DFT results

compound; space group; case; theory; remark; result; lab value
ordered IrGe0.5Si0.5 (100); P21; 9.7 Å film; DFT (PBE); -; work function 4.63 eV; -
Li4PCl (11-20); R-3m; 10.5 Å film; LAK; doubtful: it includes the strain energy of another functional's geometry; surface energy 0.44 J/m2; -
Sc3BiO6; R3; neutral Sc vacancy (site 1 of 3), 40-atom cell, from the pure elements; DFT (PBEsol); doubtful; formation energy 10.58 eV; -
cobalt nickel silicide (Co2NiSi6); Immm; -; PET-OMat-S (machine-learned potential); -; formation energy -0.44 eV/atom; -
Au2AgSn; P-6m2; (11-20) surface, 6.3 Å film; rev-vdW-DF2; -; density of states within about 0.2 eV of the Fermi level 0.387 states/eV per atom; -
beta-brass (CuZn); -; (110)-oriented surface, 4.2 Å film; DFT (PBE); -; surface energy 1.05 J/m2; -
CoNiGeSi (010); Pmc21; 11.6 Å film; DFT (PBEsol); -; surface energy 2.23 J/m2; -
4H-SiC (10-10); -; 10.7 Å film, hydrogen-capped; WC; -; electron affinity 2.49 eV; -
Ta; Im-3m; (001) surface, 6.6 Å film; DFT (PBEsol); -; work function 3.95 eV; work function = 4.15 eV (single crystal, (001) face)
cadmium manganese oxide (Cd2Mn3O8); P63mc; -; MACE-MPA-0 (machine-learned potential); -; bulk modulus 126 GPa; -
Ag2LiCl2Br; P3m1; -; DFT (PBE); -; "calculated widest gap near the Fermi level 1.770 eV; calculated gap between filled and empty levels 1.770 eV"; -
ordered Ta0.25Nb0.75N; Pmm2; neutral N-site vacancy (next to 5 Nb and 1 Ta), 32-atom cell; DFT (PBEsol); -; "mean outward shift of the defect site's first shell of neighbours -0.001 Å; largest shift of a host atom 0.038 Å"; -
ordered Mg0.4Zn0.6S; R3m; Li at the Mg position (site 2 of 2), 1 in 8; AM05; doubtful: it includes the strain energy of another functional's geometry; substitution energy 1.91 eV; -
SiGe; Imm2; neutral Ge-on-Si antisite (site 5 of 5), 30-atom cell, Ge-rich; DFT (PBEsol); -; formation energy 0.03 eV; -
ordered Sn0.5Si0.5O2; C2221; -; DFT (PBEsol); -; mean electron effective mass 0.55 m_e; -
MnPd2; Pnma; neutral Mn-on-Pd antisite (site 1 of 2), 24-atom cell; DFT (PBEsol); -; "density of states within about 0.4 eV of the Fermi level 0.540 states/eV per atom; spin polarisation near the Fermi level -2.96 %; net spin moment of the cell 4.342 μB; largest spin moment on one atom 3.732 μB"; -